Computed values

carbon-doped hBN (C replacing B at (0,0), (1,-1), (1,1) and N at (0,-1), (0,0), (1,1)) subjected to (+1, 0)% strain by r2SCAN Berry phase and orbital centroids -> Stark dipole 16.6 D